{"compound": "amorphous Ta2O5 with 4.7 OH per nm²", "system": "reaction O-H* + Ru(EtCp)2 → O-Ru(EtCp)* + EtCpH (Ru(EtCp)2 = bis(ethylcyclopentadienyl)ruthenium) at a full inhibitor layer of aniline (bound by aniline + OH* → C6H6N* + H2O; 3.9 per nm²), less one molecule per cell,, 1.27 nm² cell", "method": "optB88-vdW//r2SCAN+rVV10", "remark": "not checked against measurements; crowded by its periodic images; from a constrained structure, not a true saddle; one patch of a glass that a learned potential made; the slab has a lower form", "activation energy Ea referenced to the adsorbed state [eV]": 1.01}
{"compound": "SiCl4 adsorbed on AlN(0001), with NH2 on three in four of the top Al atoms and NH3 on the rest", "system": "coverage 1.00 per nm², intact", "method": "RPBE-D3//r2SCAN+rVV10", "remark": "not checked against measurements; the slab has an unscreened polarization field; at best metastable, as a reacted form is lower in r2SCAN+rVV10", "adsorption energy E_ads (negative = exothermic) [eV]": -0.39}
{"compound": "gas-phase reaction Pb(OiPr)2 → PbH(OiPr) + Me2CO", "method": "PBE0-D3(BJ)", "remark": "not checked against measurements; the saddle lies below the separated products", "single-step enthalpy barrier at 298 K [kJ/mol]": 89.8, "activation entropy ΔS‡ at T = 298 K and p = 1 bar for a single step [J/(mol K)]": -9}
{"compound": "amorphous Ga-Zn mixed oxide with a molar Ga-to-Zn ratio of 2:1", "system": "Zn atom (with a share of the trapped electrons; neighbours O at 1.94, 1.97 and 1.99 Å; nearest metal Ga at 2.49 Å; 2.74 Å from the defect) at interstitial H (charge -1; as a hydroxyl; nearest metals Ga at 2.5 Å, Ga at 2.5 Å, Zn at 2.6 Å, Zn at 2.7 Å and Ga at 3.1 Å)", "method": "r2SCAN ΔSCF", "remark": "not checked against measurements; a learned potential made the glass; metals trap two of the electrons, and in HSE06 such forms are almost never as stable as charge +1; includes a lasting rearrangement of the glass; without the cell's charged background, about 0.2 eV higher per unit of positive charge", "Zn 2p core-level binding energy shift relative to the Zn average in the defect-free film [eV]": 0.16}